With r²SCAN, we obtain for orthorhombic calcium cobalt rhodium boride Ca2Co2Rh3B4 in Fmmm, #69 a plasma frequency of 3.27 eV, a √⟨v_F²⟩ of 3.62 ×10⁵ m/s, a ρ0λ product of 18.1 ×10⁻¹⁶ Ω m², an ωp,min of 2.96 eV, a largest principal plasma frequency of 3.60 eV and a resistivity–mean free path product along the best axis of 14.7 ×10⁻¹⁶ Ω m². With r²SCAN, we obtain for tetragonal Fe4Ir intermetallic in I4/m, #87 a plasma frequency of 4.74 eV, a √⟨v_F²⟩ of 4.98 ×10⁵ m/s, a ρ0λ product of 12.6 ×10⁻¹⁶ Ω m², an ωp,min of 4.70 eV, a largest principal plasma frequency of 4.80 eV and a resistivity–mean free path product along the best axis of 11.3 ×10⁻¹⁶ Ω m². Calculations on monoclinic silver palladium telluride AgPdTe4 in P2/m, #10 with r2SCAN+rVV10 yield a plasma frequency of 5.48 eV, a √⟨v_F²⟩ of 8.04 ×10⁵ m/s, a ρ0λ product of 14.0 ×10⁻¹⁶ Ω m², an ωp,min of 3.58 eV, a largest principal plasma frequency of 6.36 eV and a resistivity–mean free path product along the best axis of 10.9 ×10⁻¹⁶ Ω m². Calculations on cubic ScMnRh2 intermetallic in Fm-3m, #225 with r²SCAN yield a plasma frequency of 4.31 eV, a √⟨v_F²⟩ of 4.21 ×10⁵ m/s, a ρ0λ product of 14.2 ×10⁻¹⁶ Ω m² and a transport spin polarization Pt of -39 %.